r²SCAN run on LuAu2In in Fm-3m, no. 225 finished: planar-surface αs = 25 %, plasmonic quality factor −ε1/ε2 at 633 nm = 1.93, reflectance (633 nm) = 83 %, light transmittance τv of a layer of thickness 10 nm under daylight illumination = 36 %
r2SCAN+rVV10 run on Cs3Pb2I2Cl5 in I4/mmm finished: V/N = 39.4 Å^3/atom
anisotropic Eliashberg theory in PBEsol run on LiGa3 in Pm-3m finished: critical temperature within the anisotropic Migdal–Eliashberg formalism = 3.4 K
r2SCAN+rVV10 run on CsPdBi in Cmcm, no. 63, NM calculation finished: density = 7.88 g/cc, atomization energy per atom = 3.00 eV per atom, N(EF) = 0.025 per eV per atom